Computed values

[r2SCAN+D3(BJ)] SeO2 (Pmc21), -2% biaxial strain in the (010) plane: onset of strong absorption (10 per μm) = 4.470 eV, reflectance at 589 nm = 13.88 %, refractive index at 589 nm = 2.188, extinction coefficient at 589 nm = 0.000, refractive index at 193 nm = 2.292, extinction coefficient at 193 nm = 1.231; vs lab value: unstrained SeO2 (P42/mbc): refractive index = 1.76 (at 589 nm)
[DFT-HSE06] PdK2Br3Cl (No. 38): onset of strong absorption (10 per μm) = 3.761 eV, reflectance at 589 nm = 8.316 %, refractive index at 589 nm = 1.810, extinction coefficient at 589 nm = 0.000, refractive index at 193 nm = 1.682, extinction coefficient at 193 nm = 0.259
[DFT-HSE06] Cu2AlBS4 (Fmm2): onset of strong absorption (10 per μm) = 4.211 eV, reflectance at 589 nm = 18.44 %, refractive index at 589 nm = 2.505, extinction coefficient at 589 nm = 0.000, refractive index at 193 nm = 2.913, extinction coefficient at 193 nm = 1.204
[DFT-HSE06] cubic Ag3PO4, uniaxial strain ε = -1.6% along [001]: onset of strong absorption (10 per μm) = 5.178 eV, reflectance at 589 nm = 8.705 %, refractive index at 589 nm = 1.837, extinction coefficient at 589 nm = 0.009, refractive index at 193 nm = 2.172, extinction coefficient at 193 nm = 0.454; vs lab value: unstrained Ag3PO4 (cubic H2_1, P-43n): refractive index = 1.975 (at 589 nm)
[DFT-HSE06] NaCd2InS4 (Amm2): onset of strong absorption (10 per μm) = 3.323 eV, reflectance at 589 nm = 17.62 %, refractive index at 589 nm = 2.435, extinction coefficient at 589 nm = 0.153, refractive index at 193 nm = 2.354, extinction coefficient at 193 nm = 1.358
[rev-vdW-DF2] Zr2HfS4Se2 (No. 164): onset of strong absorption (10 per μm) = 1.357 eV, reflectance at 589 nm = 40.76 %, refractive index at 589 nm = 3.095, extinction coefficient at 589 nm = 2.032, refractive index at 193 nm = 1.680, extinction coefficient at 193 nm = 1.837
[DFT-HSE06] chalcopyrite AgGaS2 (I-42d), +2.4% biaxial strain in the (100) plane: onset of strong absorption (10 per μm) = 3.476 eV, reflectance at 589 nm = 19.85 %, refractive index at 589 nm = 2.607, extinction coefficient at 589 nm = 0.002, refractive index at 193 nm = 2.495, extinction coefficient at 193 nm = 1.369; vs lab value: unstrained AgGaS2 (chalcopyrite, I-42d): refractive index = 2.4